PET-OMat-S (machine-learned potential) run on ZnGa2Se4 (P-42m) finished: min. optical phonon freq. at Γ (imag. as negative) = 71.07 cm^-1
HSE06 hybrid DFT run on Sn2SiC (P3m1, #156) finished: density of electronic states g(E) within roughly 0.4 eV on either side of the Fermi level = 0.090 states/eV per atom
r2SCAN meta-GGA run on RbCsGeBr4 (I4mm, #107), -1% (110) biaxial strain finished: ε⊥ (normal to the (110) plane) = 0.827 %
HSE06 hybrid DFT run on tetragonal GaAgS2 finished: computed bandgap = 2.27 eV [experiment: band gap = 2.56 eV]
DFT (PBEsol) run on ordered In0.6Al0.4Sb0.4As0.6 (R3m, #160), uniaxial strain ∥ [1-100]: +2% finished: min. optical phonon freq. at Γ (imag. as negative) = 27.67 cm^-1
MACE-MPA-0 (machine-learned potential) run on In4Pd3Ir (P4/mmm, #123) (remark: doubtful: it relaxed to a cell whose proportions differ from the given one's by over 8%; without LO-TO splitting) finished: ω_max(Γ) = 163 cm^-1
PET-OMat-S+D3(BJ) (machine-learned potential) run on Mg2CdI6 (C2/m) finished: G_VRH = 9.58 GPa, aggregate Young's modulus Y (VRH) = 24.31 GPa, Hill-averaged Poisson ratio = 0.268
vdW-DF2 run on VPd (Pm-3m, #221) finished: density of electronic states g(E) within roughly 0.2 eV on either side of the Fermi level = 1.542 states/eV per atom, largest local magnetic moment (spin contribution) = 1.849 μ_B
r2SCAN meta-GGA run on B27 TiSi, +1% (001) biaxial strain, out-of-plane dimension fixed (remark: without LO-TO splitting) finished: ω_max(Γ) = 447 cm^-1
DFT (PBEsol) run on Ti2HfGeO8 (P2/m, #10) finished: G_VRH = 111.9 GPa, aggregate Young's modulus Y (VRH) = 288.5 GPa, Hill-averaged Poisson ratio = 0.289, polycrystalline longitudinal sound velocity = 7.805 km s⁻¹, vt (polycrystal) = 4.252 km s⁻¹
PET-MAD-S 1.6 (machine-learned potential) run on ZrRb2Br5I (I4mm, #107) finished: E_f = -1.92 eV/atom
HISS run on InY3O (Pm-3m, #221) finished: B0 = 88 GPa